Calculated properties

1. eta-Nb3Fe3N: r2SCAN nearest-neighbour bond length d(Nb–N) 2.16 angstrom, dNN(Fe–Fe) 2.45 angstrom
2. LiI·H2O in Pmma: r2SCAN+rVV10 me* along c 0.36 mₑ, electron effective mass along [100] 0.51 mₑ, effective electron mass in the b direction 0.63 mₑ